First-principles data

| crystal | symmetry | method | me* [m_0] |
|---|---|---|---|
| trigonal BaV2Cl6 | P-31m, No. 162 | r2SCAN+U+rVV10 | 3.00 |